SiGe (P-4m2) (+2% uniaxial strain along [100]) was studied in MACE-MPA-0 (machine-learned potential), where its volume equals 21.9 Å³/atom.